DFT results

Within HSE06-D3(BJ) on r²SCAN+rVV10 geometries, a bilayer of ZrSSe (S-Zr-Se from the bottom) midway between AbC AbC and AbC BcA stacking (sites labeled bottom to top, uppercase for anions and lowercase for cations) (remark: not checked against measurements) is found to have an electrostatic potential step (vacuum above minus below) of -121.8 mV.
Within optB86b-vdW, a bilayer of GaSe-type GaInS2 (S-In-Ga-S from the bottom) on HfSe2 midway between AbC AbbA and AbC BccB stacking (bottom-up stacking notation, uppercase anions, strained into a commensurate 1×1 cell) (remark: not checked against measurements) is found to have an electrostatic potential step (vacuum above minus below) of 327.2 mV.
a SnSSe/SnSe2 van der Waals bilayer in AbC AbC stacking, upper SnSSe layer with Se facing SnSe2, S facing vacuum and Sn in between (bottom-up stacking notation, uppercase anions, strained into a commensurate 1×1 cell) was studied in optB86b-vdW (remark: not checked against measurements), where its electrostatic potential step (vacuum above minus below) equals -335.4 mV, its interlayer shear mode of rigid layers equals 18.8 cm-1 and its interlayer breathing mode of rigid layers equals 27.6 cm-1.
Within HSE06-D3(BJ) on r²SCAN+rVV10 geometries, the midway stacking between AbC AbC and AbC BcA of parallel MgCl2 on HfS2 (bottom-up stacking notation, uppercase anions, strained into a commensurate 1×1 cell) (remark: not checked against measurements) is found to have an electrostatic potential step (vacuum above minus below) of 58.5 mV.
1L CdCl2 on 1L GaSe with parallel alignment and AbbA-CaB stacking order (bottom-up stacking notation, uppercase anions, strained into a commensurate 1×1 cell) was studied in rev-vdW-DF2 (remark: not checked against measurements), where its electrostatic potential step (vacuum above minus below) equals 41.3 mV, its interlayer shear mode of rigid layers equals 14.7 cm-1 and its interlayer breathing mode of rigid layers equals 28.0 cm-1.
a parallel bilayer of GaSe-type AlSe on GaSe midway between AbbA BccB and AbbA CaaC stacking (sites lettered from the bottom, anions in capitals, strained to a common lattice) was studied in rev-vdW-DF2 (remark: not checked against measurements), where its electrostatic potential step (vacuum above minus below) equals 33.7 mV.
a bilayer of GaSe-type GaInS2 (S-Ga-In-S from the bottom) on GaSe midway between AbbA BccB and AbbA CaaC stacking (bottom-up stacking notation, uppercase anions, strained into a commensurate 1×1 cell) was studied in rev-vdW-DF2 (remark: not checked against measurements), where its electrostatic potential step (vacuum above minus below) equals -335.9 mV.
Within rev-vdW-DF2, an antiparallel bilayer of GaSe-type AlSe on ZrS2 midway between AbC AccA and AbC BaaB stacking (bottom-up stacking notation, uppercase anions, strained into a commensurate 1×1 cell) (remark: not checked against measurements) is found to have an electrostatic potential step (vacuum above minus below) of 90.2 mV.
Within rev-vdW-DF2, a bilayer of PtSSe (Se-Pt-S from the bottom) on ZrS2 in AbC CbA stacking (sites lettered from the bottom, anions in capitals, strained to a common lattice) (remark: not checked against measurements) is found to have an electrostatic potential step (vacuum above minus below) of -454.3 mV.
a bilayer of HfSSe (S-Hf-Se from the bottom) midway between AbC AcB and AbC BaC stacking (sites labeled bottom to top, uppercase for anions and lowercase for cations) was studied in HSE06-D3(BJ) on r²SCAN+rVV10 geometries (remark: not checked against measurements), where its electrostatic potential step (vacuum above minus below) equals -78.6 mV.
Within rev-vdW-DF2, a parallel bilayer of MgBr2 on GaSe in AbbA BcA stacking (sites lettered from the bottom, anions in capitals, strained to a common lattice) (remark: not checked against measurements) is found to have an electrostatic potential step (vacuum above minus below) of 108.3 mV, an interlayer shear mode of rigid layers of 13.3 cm-1 and an interlayer breathing mode of rigid layers of 27.9 cm-1.
a 6-layer stack of BN in Ab Bc Ca Bc Ca Ab stacking (sites labeled bottom to top, uppercase for anions and lowercase for cations) was studied in HSE06-D3(BJ) on r²SCAN+rVV10 geometries (remark: not checked against measurements), where its electrostatic potential step (vacuum above minus below) equals 345.0 mV and its out-of-plane 2D polarization (positive upward) equals 3.055 pC/m.
Within HSE06-D3(BJ) on r²SCAN+rVV10 geometries, a bilayer of GaSe-type GaInSe2 (Se-In-Ga-Se from the bottom) on ZrSe2 in AbC BccB stacking (bottom-up stacking notation, uppercase anions, strained into a commensurate 1×1 cell) (remark: not checked against measurements) is found to have an electrostatic potential step (vacuum above minus below) of 278.4 mV.
Within HSE06-D3(BJ) on r²SCAN+rVV10 geometries, a bilayer of α-In2Se3-type Al2Te3 (fourfold side down) in AbBcA CaAbC stacking (sites lettered from the bottom, anions in capitals) (remark: not checked against measurements; rough, as the gap is nearly or fully closed) is found to have an electrostatic potential step (vacuum above minus below) of -2831.3 mV.
a SnSSe (S-Sn-Se from the bottom) on ZrS2 bilayer with the top layer displaced halfway from the AbC AbC toward the AbC BcA stacking (bottom-up stacking notation, uppercase anions, strained into a commensurate 1×1 cell) was studied in HSE06-D3(BJ) on r²SCAN+rVV10 geometries (remark: not checked against measurements), where its electrostatic potential step (vacuum above minus below) equals 306.2 mV.
an R-type MoSi2N4 bilayer with AbBcBbA BcCaCcB stacking (compressive normal stress of 8 GPa across the layers, letters run bottom to top, capital letters denote anions) was studied in HSE06-D3(BJ) on r²SCAN+rVV10 geometries (remark: not checked against measurements), where its electrostatic potential step (vacuum above minus below) equals 329.8 mV.
Within HSE06-D3(BJ) on r²SCAN+rVV10 geometries, an antiparallel bilayer of GaSe-type InS on ZrSe2 midway between AbC AccA and AbC BaaB stacking (bottom-up stacking notation, uppercase anions, strained into a commensurate 1×1 cell) (remark: not checked against measurements) is found to have an electrostatic potential step (vacuum above minus below) of -14.5 mV.
Within rev-vdW-DF2, a bilayer of SnSSe (Se-Sn-S from the bottom) on GaSe midway between AbbA BcA and AbbA CaB stacking (bottom-up stacking notation, uppercase anions, strained into a commensurate 1×1 cell) (remark: not checked against measurements) is found to have an electrostatic potential step (vacuum above minus below) of -400.4 mV.
Within rev-vdW-DF2, an AbbA CbA HfSSe/GaSe bilayer, HfSSe on top with its Se plane facing GaSe, then Hf, then S (bottom-up stacking notation, uppercase anions, strained into a commensurate 1×1 cell) (remark: not checked against measurements) is found to have an electrostatic potential step (vacuum above minus below) of -13.3 mV, an interlayer shear mode of rigid layers of 15.1 cm-1 and an interlayer breathing mode of rigid layers of 26.8 cm-1.
an antiparallel bilayer of H-WTe2 on HfS2 in AbC CbC stacking (bottom-up stacking notation, uppercase anions, strained into a commensurate 1×1 cell) was studied in HSE06-D3(BJ) on r²SCAN+rVV10 geometries (remark: not checked against measurements; rough, as the gap is nearly or fully closed), where its electrostatic potential step (vacuum above minus below) equals 156.3 mV.
Within rev-vdW-DF2, a parallel bilayer of GaSe-type AlSe on HfSe2 midway between AbC AbbA and AbC BccB stacking (bottom-up stacking notation, uppercase anions, strained into a commensurate 1×1 cell) (remark: not checked against measurements) is found to have an electrostatic potential step (vacuum above minus below) of 81.3 mV.
Within HSE06-D3(BJ) on r²SCAN+rVV10 geometries, a bilayer of H-MoSTe (S-Mo-Te from the bottom) in AbA CaC stacking (sites labeled bottom to top, uppercase for anions and lowercase for cations) (remark: not checked against measurements; rough, as the gap is nearly or fully closed) is found to have an electrostatic potential step (vacuum above minus below) of 3016.3 mV.
a bilayer of WSiGeN4 (N-Ge-N-W-N-Si-N from the bottom) on MoSi2N4 in AbBcBbA AcCbCcA stacking (bottom-up stacking notation, uppercase anions, strained into a commensurate 1×1 cell) was studied in HSE06-D3(BJ) on r²SCAN+rVV10 geometries (remark: not checked against measurements), where its electrostatic potential step (vacuum above minus below) equals 560.5 mV.
Within optB86b-vdW, an antiparallel bilayer of CdI2-type ZnBr2 on SnS2 in AbC AcB stacking (sites lettered from the bottom, anions in capitals, strained to a common lattice) (remark: not checked against measurements) is found to have an electrostatic potential step (vacuum above minus below) of 136.4 mV, an interlayer shear mode of rigid layers of 16.3 cm-1 and an interlayer breathing mode of rigid layers of 30.5 cm-1.